Co2AgCu (I4/mmm) by PBEsol → cell volume per atom 12.3 A^3/atom
KSrSb (P63/mmc, hexagonal), (11-20)-oriented surface, 11.5 Å thick layer by HISS → calculated energy gap 0.78 eV